Ba₂Sr₄V₃W₃O₁₈ (R3̄, rhombohedral) / r²SCANh / E_form -2.90 eV/atom
BaZnTi2N4 (P3121) / r²SCAN / E_form -1.09 eV/atom
InTi₄N₅ (C2, monoclinic) / r²SCAN / E_form -1.56 eV/atom
MnAl₃Ge (P1̄, triclinic) / r²SCAN / E_form -0.04 eV/atom
CaCdSe₂ (P3m1, trigonal) / r²SCAN / E_form -1.43 eV/atom
Cr₂Ti₃SiO₁₀ (C2, monoclinic) / r²SCAN+U / E_form -2.87 eV/atom
Ga2O (P-1) / r²SCAN / E_form -1.11 eV/atom; vs experiment: Ga2O (phase not stated): formation enthalpy = -85 kcal/mol (298 K)
B1 niobium(IV) carbide, no spin / r²SCAN / E_form -0.64 eV/atom; vs experiment: NbC (Fm-3m): formation enthalpy = -140.7 kJ/mol (298 K)
OsSe6 (P21/c) / r²SCAN+rVV10 / E_form 0.02 eV/atom
LaSnTaO6 (Pc) / r²SCAN+rVV10 / E_form -2.99 eV/atom
Sc₂In₂N₃ (P3̄m1, trigonal), no spin / r²SCAN / E_form -1.22 eV/atom
Ba2Ir2S5 (R-3m) / r²SCAN / E_form -1.01 eV/atom
SnIr₂O₆ (Pnnm, orthorhombic) / r²SCAN+rVV10 / E_form -1.25 eV/atom
YGe₃N₃ (P3̄m1, trigonal) / r²SCAN / E_form -0.30 eV/atom
CrTa₁₇N₉ (Cm, monoclinic) / r²SCAN / E_form -0.95 eV/atom
CaHfO (Cm) / r²SCAN / E_form -2.10 eV/atom